## ZnSnN2 in R3m, C_N (next to 3 Sn and 1 Zn), substituted fraction x = 1/14
r²SCAN results
a-axis length: 3.386 Å
c-axis lattice parameter: 16.53 Å
average bond length at the dopant site (4 nearest neighbors): 2.091 Å
ΔV_atom/V_atom: 0.304 %

## hexagonal BaTiO3 in P63/mmc, Fe substituting for Ti (site 2 of 2), 1 in 6
PBE results
a-axis length: 5.753 Å
c-axis lattice parameter: 14.01 Å
average bond length at the dopant site (6 nearest neighbors): 1.992 Å
ΔV_atom/V_atom: -0.605 %

## ordered HfS0.5Se0.5Te in Cm, I_S (site 2 of 2), substituted fraction x = 1/4
PBE+D3(BJ) results
a-axis length: 26.59 Å
b lattice parameter: 3.782 Å
c-axis lattice parameter: 6.553 Å
average bond length at the dopant site (3 nearest neighbors): 2.936 Å
ΔV_atom/V_atom: 1.697 %

## L1₁-ordered PtCu
PBE results
a-axis length: 2.733 Å
c-axis lattice parameter: 12.94 Å
mass per unit volume: 15.38 g/cm³
nearest-neighbor distance averaged over all atoms: 2.673 Å
shortest interatomic distance: 2.673 Å
experiment: a = 2.7, c = 12.9 Å (L1_1 (rhombohedral, ordered)); PtCu (hongshiite, R-3m): density = 15.63 g/cm³

## ZrMoS4 in Pmmn
PBE+D3(BJ) results
a-axis length: 3.317 Å
b lattice parameter: 11.75 Å
c-axis lattice parameter: 5.861 Å

## AlVC2 in P3m1, Zn substituting for Al (4-fold site), under +2% of biaxial strain in the (0001) plane (on the ordered crystal's own axes), 12.5% Zn
PBEsol results
a-axis length: 3.465 Å
c-axis lattice parameter: 8.253 Å
average bond length at the dopant site (4 nearest neighbors): 2.133 Å
ΔV_atom/V_atom: -0.232 %

## ScNbSiGe in Pmc21
PBEsol results
a-axis length: 3.764 Å
b lattice parameter: 5.179 Å
c-axis lattice parameter: 6.787 Å
mass per unit volume: 5.988 g/cm³
nearest-neighbor distance averaged over all atoms: 2.567 Å
shortest interatomic distance: 2.496 Å

## MgGeN2 in P3m1, In_Ge, substituted fraction x = 1/9
PBE results
a-axis length: 3.260 Å
c-axis lattice parameter: 5.454 Å
mean shortest interatomic distance from the doping site: 2.064 Å
ΔV_atom/V_atom: 1.653 %